C14H14BrNO3 (P-1) | r2SCAN+rVV10 | carbon 2p occupation number per atom: 2.7 | barycentre of the filled part of the C 2p band referenced to the valence band edge E$_{v}$: -5.14 eV | hydrogen 1s occupation number per atom: 0.7 | barycentre of the filled part of the H 1s band referenced to the valence band edge E$_{v}$: -5.40 eV | oxygen 2p occupation number per atom: 4.5 | barycentre of the filled part of the O 2p band referenced to the valence band edge E$_{v}$: -3.94 eV
mohite (Cu$_{2}$SnS$_{3}$) | DFT-r2SCAN | barycentre of the filled part of the S 3p band referenced to the Fermi energy: -4.53 eV
intermetallic LaNi$_{3}$Ga$_{2}$ (P6/mmm, no. 191) | DFT-r2SCAN | Im ε$_{inter}$ at ħω = 3 eV: 12 | Im ε$_{inter}$ at ħω = 5 eV: 8.1
ZnAl$_{2}$B$_{28}$ (zinc aluminum boride) (P1, no. 1) | DFT-HSE06 | calculated band gap including spin-orbit coupling: 1.27 eV
Pb2CoPoO6 (P-1) | r2SCAN+U | E$_{form}$: -1.10 eV atom⁻¹
intermetallic PdCuAg$_{14}$ (Amm2, no. 38) | DFT-r2SCAN | cell volume per atom: 16.8 Å³/atom
Rb$_{2}$LiGdBr$_{6}$ (rubidium lithium gadolinium bromide) (Fm$\bar{3}$m, no. 225) | r2SCAN+rVV10 | average volume of rubidium atoms by Bader partitioning: 31.2 Å^3 | average volume of lithium atoms by Bader partitioning: 3.7 Å^3 | average volume of gadolinium atoms by Bader partitioning: 16.5 Å^3 | average volume of bromine atoms by Bader partitioning: 40.3 Å^3
CaPd$_{2}$F$_{8}$ (calcium palladium fluoride) (C2/m, no. 12) | DFT-r2SCAN | B$_{0}$: 47 GPa
Sr$_{2}$Ni$_{3}$IrSb$_{4}$ (strontium nickel iridium antimonide) (P$\bar{4}$m2, no. 115) | DFT-r2SCAN | ρ$_{calc}$: 8.15 g/cm^3
Cs2KTlCl4 (P2/m) | r2SCAN+SOC | r2SCAN gap with SOC: 4.05 eV
Ca2NbMoO6 (C2/m) | r2SCAN+U | magnetic moment: 0.00 μB/atom
KGdP4O12 (P21/c) | DFT-r2SCAN | E$_{form}$: -2.65 eV atom⁻¹
La$_{6}$Sb$_{2}$Te$_{3}$S (C2/m, no. 12) | r2SCAN+rVV10 | cell volume per atom: 32.7 Å³/atom
intermetallic Hf$_{2}$TiRh$_{5}$ (Pbam, no. 55) | DFT-r2SCAN | wavelength at the reflectance minimum: 420 nm | minimum reflectance of the dip: 48 %
intermetallic PtIn$_{2}$ (C2/m, no. 12) | DFT-r2SCAN | mean net atomic charge of Pt from Bader analysis: -1.17 e | mean net atomic charge of In from Bader analysis: 0.59 e
intermetallic BaAu$_{2}$Al$_{2}$ (I4/mmm, no. 139) | DFT-r2SCAN | plasma frequency ω$_{p}$: 5.36 eV | v$_{F}$,rms: 6.66 ×10⁵ m/s | ρλ: 12.6 ×10⁻¹⁶ Ω m² | minimum unscreened plasma frequency: 4.60 eV | maximum plasma frequency: 5.71 eV | ρλ product along the best axis: 10.8 ×10⁻¹⁶ Ω m²
Ba$_{2}$Nd$_{2}$Fe$_{4}$O$_{11}$ (barium neodymium iron oxide) (Cmmm, no. 65) | DFT-HSE06 (remark: 4f moments left out) | maximum magnitude of the atomic-sphere moment μ(Fe): 3.90 μB
epsilon-Cu$_{3}$Sb | DFT-r2SCAN | B$_{0}$: 97 GPa
Rb2SrAg2H6 (R-3m) | DFT-r2SCAN | m$_{e}$*: 0.84 m0
Eu-123 (Ba$_{2}$EuCu$_{3}$O$_{7}$) | DFT-HSE06 | calculated bandgap: 0.00 eV
ScV2O4 (I41/amd) | r2SCAN+U | Sc 3d contribution to N(E$_{F}$) in states per eV per Sc atom: 0.028 | V 3d contribution to N(E$_{F}$) in states per eV per V atom: 0.43 | O 2p contribution to N(E$_{F}$) in states per eV per O atom: 0.029
Rb$_{2}$Na$_{2}$BaSb$_{2}$ (rubidium sodium barium antimonide) (R$\bar{3}$m, no. 166), 121Sb Mössbauer parameters | r2SCAN+rVV10 | Sb isomer shift δ (vs. InSb): 1.22 mm/s | e²qQ for Sb: -0.15 mm/s | V$_{zz}$ at the Sb nucleus: 0.34 ×10²¹ V/m² | quadrupole asymmetry parameter for antimony: 0.00
ScZrFeRu (F-43m) | DFT-r2SCAN | ε$_{1}$ at 633 nm: 7.5 | optical dielectric constant (imaginary part, 633 nm): 23
Ba$_{2}$Cr$_{5}$S$_{10}$ (barium chromium sulfide) (P$\bar{1}$, no. 2) | DFT-r2SCAN | shortest Cr–S distance: 2.28 Å | shortest Ba–S distance: 3.13 Å